Simulation summary

formula, case, method, remark, "intrinsic coercive field from the maximum slope of the switching path, forward [MV/cm]", "ideal coercive field from the steepest point of the switching energy profile, backward [MV/cm]"
"Sc/Ta co-substituted Pca2₁ ZrO2 (Sc on 12.5% of cation sites, Ta on 12.5% of cation sites)", "σ = 0, one Zr24Sc4Ta4O64 SQS supercell, coherent polarization reversal with polar/spacer layer exchange", DFT (r2SCAN), the same calculation in r2SCAN+rVV10 missed its lab check; another path to the same state is lower; real films switch at far lower fields, 11.6, 10.1